First-principles data

When Bi2Pb2STe4 (space group R3m) is calculated with r2SCAN+rVV10, the formation enthalpy is -0.35 eV/atom.
When RbHS (space group P21/m) (+0.75% biaxial strain in the (010) plane) is calculated with PBEsol, the energy relative to the unstrained structure is 0.168 meV per atom and the mean biaxial stress (tension positive) is 0.146 GPa.
When perovskite gadolinium scandate (+3% uniaxial deformation along [100]) is calculated with TASK, the net spin moment is 1.40 μB per atom.
We ran PBEsol on VAg (space group Pmma) and found that its room-temperature resistivity is 30.9 μΩ·cm.
When ScLiRb2F6 (space group Fm-3m) (in the Rb2LiGaF6 lattice) is calculated with HSE06+BSE, the binding energy of the first direct exciton is 3.036 eV, the spectral position of the lowest-energy bright exciton is 6.755 eV and the refractive index at 589 nm including excitonic effects is 1.582.
When BeCs4As2 (space group R-3m) is calculated with HSE06, the lowest ω_opt(Γ) (< 0 if imaginary) is 31.55 cm-1.
We ran HSE06 on AgLiAu6 (space group Cmmm) and found that its V/N is 17.1 Å^3/atom.
We ran PBEsol on Ru6AlSi (space group P4/mmm) (remark: without LO-TO splitting) and found that its highest Γ-point phonon frequency is 302 cm-1.